DFT results

Calculations on hexagonal tantalum molybdenum telluride TaMo2Te6 [P-6m2] with vdW-DF3-opt1 yield a volume of 26.7 Å³ per atom.
With DFT-r2SCAN, we obtain for rhombohedral Cd7ZnSeTe7 [R3m] (+2% (0001) biaxial strain) a volume of 34.4 Å³ per atom.
Calculations on cubic Rh-Au compound Rh7Au [Fm-3m] with PET-OMat-S (machine-learned potential) yield a longitudinal speed of sound in a polycrystal of 5.258 km/s, a transverse speed of sound in a polycrystal of 2.899 km/s and an elastic Debye temperature of 394.3 K.
Calculations on orthorhombic Y4Sb3S [Pmm2] (+0.5% (100) biaxial strain) with DFT-r2SCAN yield a density of states within about 0.2 eV of the Fermi level of 0.343 states/eV per atom, an energy relative to the unstrained cell of 0.568 meV/atom and a mean in-plane stress, positive in tension of 0.649 GPa.
Calculations on MgAuSb [P63mc] with HSE03 yield a calculated band gap of 0.00 eV.
With DFT-r2SCAN, we obtain for Mg4Pd3Zn [R-3m] a calculated band gap of 0.00 eV.
With DFT (LDA), we obtain for orthorhombic strontium tin silicide Sr4Sn3Si [Pmm2] a volume of 31.0 Å³ per atom.
With DFT-PBEsol, we obtain for FeCo9Pt2 [P3m1] (+3% biaxial strain in the (11-20) plane, other dimensions held) a density of states within about 0.4 eV of the Fermi level of 1.002 states/eV per atom, a spin polarisation near the Fermi level of -61.59 %, a largest spin moment on one atom of 2.775 μB, an energy relative to the unstrained cell of 32.22 meV/atom and a mean in-plane stress, positive in tension of 13.70 GPa.
With r²SCAN-L, we obtain for tetragonal Zr-Mn-Rh compound Zr2MnRh [P4/mmm] (P4/mmm ordered phase, 33% dissimilar pairs) a calculated band gap of 0.00 eV.
Calculations on H4Hg2N2BrCl [Pmm2] (-2.4% biaxial strain in the (001) plane) with M11-L yield a calculated band gap of 2.83 eV.
Calculations on SnC14Si [R3m] with DFT-r2SCAN yield a density of states within about 0.4 eV of the Fermi level of 0.081 states/eV per atom.
Calculations on cubic Hf-Mn-Ir-Sn compound HfMnIrSn [F-43m] with DFT-PBEsol yield a bulk modulus of 213 GPa.
With r²SCAN+D4, we obtain for delafossite LaCuO2 (-0.8% (10-10) biaxial strain) an energy relative to the unstrained cell of 1.431 meV/atom and a mean in-plane stress, positive in tension of -1.603 GPa.
Calculations on trigonal cesium rubidium potassium arsenide Cs3RbK2As2 [P3m1] with DFT-r2SCAN yield a volume of 43.6 Å³ per atom.
With DFT-r2SCAN, we obtain for orthorhombic Al4PAsSb2 [Amm2] (at 1 GPa) a shear modulus (Hill average) of 39.42 GPa, a Young's modulus (Hill average) of 99.88 GPa, a Poisson's ratio (Hill average) of 0.267, a longitudinal speed of sound in a polycrystal of 5.715 km/s and a transverse speed of sound in a polycrystal of 3.222 km/s.
With DFT-r2SCAN, we obtain for monoclinic silver phosphide Ag3P11 [Cm] (-1% (100) biaxial strain) an onset of strong absorption (10 per μm) of 1.954 eV, a reflectance at 589 nm of 37.82 %, a refractive index at 589 nm of 4.093, an extinction coefficient at 589 nm of 0.628, a refractive index at 193 nm of 1.854 and an extinction coefficient at 193 nm of 2.201.
Calculations on monoclinic indium niobium bromide In2NbBr6 [C2/m] with DFT-PBEsol yield a density of states within about 0.2 eV of the Fermi level of 0.914 states/eV per atom.
Calculations on tetragonal magnesium mercury selenide Mg3Hg2Se5 [I-4m2] (+1.5% (001) biaxial strain) with DD-r²SCANH yield a calculated band gap of 1.62 eV.
With HSE06+D3, we obtain for C6H18SSi2 [C2/c] (at 8 GPa) a lattice constant a of 17.01 Å, a lattice constant b of 4.923 Å, a lattice constant c of 10.43 Å, a density of 1.536 g/cm³, a mean distance to the nearest neighbour of 1.178 Å and a shortest distance from H to its first shell of neighbours of 1.081 Å.
With PBEsol+DMFT, we obtain for monoclinic magnesium silver manganese oxide MgAg2MnO4 [P2/m] (-0.75% (001) biaxial strain) a largest lasting moment of a d shell in the paramagnet of 2.982 μB and a largest instantaneous moment of a d shell of 3.176 μB.
Calculations on GdC2 [C2/m] with DFT-HSE06 yield a longitudinal speed of sound in a polycrystal of 5.009 km/s, a transverse speed of sound in a polycrystal of 2.691 km/s and an elastic Debye temperature of 374.1 K.
With MACE-MPA-0+D3(BJ) (machine-learned potential), we obtain for rhombohedral scandium uranium oxide Sc6UO12 [R-3] a shear modulus (Hill average) of 67.25 GPa, a Young's modulus (Hill average) of 177.0 GPa, an elastic constant C11 of 249.8 GPa, an elastic constant C12 of 131.2 GPa, an elastic constant C13 of 103.7 GPa and an elastic constant C33 of 263.2 GPa.
Calculations on tetragonal calcium silver oxide Ca4AgO5 [I4/m] with DFT-r2SCAN yield a density of states within about 0.2 eV of the Fermi level of 0.488 states/eV per atom.
Calculations on K4NiPdSe4 [C2/m] (on the lattice of K4NiPdTe4) with DFT (LDA) yield a calculated band gap of 0.20 eV.